Calculated properties

r2SCAN+D3(BJ) gives Sn<sub>2</sub>VS<sub>6</sub> in R-3, rhombohedral a formation energy of -0.67 eV per atom.
PET-OMat-S (machine-learned potential) gives Sn<sub>2</sub>Cu<sub>3</sub>S<sub>2</sub> in R-3m, rhombohedral a bulk modulus of 41 GPa.
DFT-r2SCAN gives NiCaSi<sub>2</sub> in R-3m, rhombohedral a density of states within about 0.2 eV of the Fermi level of 0.279 states/eV per atom, a mean Fermi velocity of 7.121 10⁵ m/s, a Drude plasma energy (mean over directions) of 4.858 eV, a Drude plasma energy (in the basal plane) of 5.326 eV, a Drude plasma energy (along c) of 3.751 eV and a resistivity times mean free path, ρλ (mean over directions) of 16.09 10⁻¹⁶ Ω m².
SevenNet-0 (machine-learned potential) gives PdYLiSi in F-43m, cubic a shear modulus (Hill average) of 10.13 GPa, a Young's modulus (Hill average) of 29.28 GPa, an elastic constant C11 of 94.20 GPa, an elastic constant C12 of 86.79 GPa, an elastic constant C44 of 19.31 GPa and a Poisson's ratio (Hill average) of 0.445.